| Compound | Symmetry | Case | Functional | Remark | Result |
|---|---|---|---|---|---|
| Sr₃Ti₂SnO₉ | P4/mmm, no. 123 | +2.4% [100] uniaxial strain | MACE-MPA-0 (machine-learned potential) | - | elastic strain energy 5.312 meV/atom; uniaxial tensile stress (negative in compression) 5.370 GPa |
| Sc₂GaIn₃N₆ | Cm, no. 8 | biaxial ε∥ = -3%, (100) plane | PET-OMat-S+D3(BJ) (machine-learned potential) | - | elastic strain energy 21.20 meV/atom; mean in-plane stress (negative in compression) -6.690 GPa |
| InGa₂AlO₆ | Cm, no. 8 | +1% [010] uniaxial strain | DFT (r2SCAN) | doubtful: it includes the strain energy of another functional's geometry | elastic strain energy 1.206 meV/atom |
| FePtNi₆ | Fm-3m, no. 225 | ε = -4.5% along [111], all other strain components zero | EAM (force field) | - | elastic strain energy 27.31 meV/atom; uniaxial tensile stress (negative in compression) -18.36 GPa |
| Zr₂Ni₈AgGa | R3m, no. 160 | biaxial ε∥ = -3%, (0001) plane | SevenNet-l3i5 (machine-learned potential) | - | elastic strain energy 22.87 meV/atom; mean in-plane stress (negative in compression) -9.674 GPa |
| CuMnP | P4/nmm, no. 129 | +1.2% [100] uniaxial strain | MACE-MPA-0 (machine-learned potential) | - | elastic strain energy 0.256 meV/atom; uniaxial tensile stress (negative in compression) 0.601 GPa |
| W2Te3S | - | sheet, +1.5% biaxial strain in its plane | PET-OMat-S (machine-learned potential) | - | elastic strain energy 5.381 meV/atom; mean in-plane stress (σxx + σyy)/2 (negative in compression) 1.627 N/m |
| TaNb₂P₃ | Fdd2, no. 43 | (001) in-plane biaxial strain of +1.5%, no out-of-plane cell relaxation | PET-OMAD-S (machine-learned potential) | - | elastic strain energy 9.757 meV/atom; mean in-plane stress (negative in compression) 6.509 GPa |
| SnSiO₄ | Cmmm, no. 65 | biaxial ε∥ = -1.5%, (001) plane | rigid-ion Morse (force field) | - | elastic strain energy 7.099 meV/atom; mean in-plane stress (negative in compression) -7.676 GPa |
| Fe₃CoNi₈ | Pmmm, no. 47 | biaxial ε∥ = -1.2%, (001) plane | MEAM (force field) | - | elastic strain energy 3.018 meV/atom; mean in-plane stress (negative in compression) -3.644 GPa |
| Pt₃TeSe₅ | P3m1, no. 156 | biaxial ε∥ = +4.5%, (0001) plane | PBE+D3(BJ) | - | elastic strain energy 43.48 meV/atom; mean in-plane stress (negative in compression) 7.365 GPa |
| Co₄Hf₄Si₇ | I4/mmm, no. 139 | +2% [001] uniaxial strain | MACE-MPA-0 (machine-learned potential) | - | elastic strain energy 5.329 meV/atom; uniaxial tensile stress (negative in compression) 6.090 GPa |
| CdHgZnS₃ | Imm2, no. 44 | sheared by +2.25% between the [001] and [100] axes | Stillinger-Weber (force field) | - | elastic strain energy 1.076 meV/atom; τ_shear 0.672 GPa |
| Y₂ScGaAlN₅ | Cm, no. 8 | -0.75% [100] uniaxial strain | DFT-PBEsol | - | elastic strain energy 0.593 meV/atom; uniaxial tensile stress (negative in compression) -1.987 GPa |
| KLaMg₂O₄ | P4/mmm, no. 123 | biaxial ε∥ = +1.5%, (001) plane | DFT-PBEsol | - | elastic strain energy 5.934 meV/atom; mean in-plane stress (negative in compression) 4.478 GPa |
| Ge₂SiN₄ | I-42d, no. 122 | biaxial ε∥ = -3.6%, (001) plane | DFT-PBEsol | - | elastic strain energy 23.42 meV/atom; mean in-plane stress (negative in compression) -8.867 GPa |